First-principles data

clean p(2×2) Ge(100) with tilted (buckled) surface dimers and adsorbed SnCl₄, non-dissociative adsorption, θ = 0.78 nm⁻²; r²SCAN+rVV10 (remark: partly dissociated, with a bond stretched by over 18%; the gap nearly closes, so it's sensitive to the cell and method; at best metastable, as a reacted form is lower in r2SCAN+rVV10); min. d(Cl–Ge), adsorbate Cl to surface Ge: 2.31 Å; largest Sn-Cl bond length change, adsorbed minus free molecule: 0.557 Å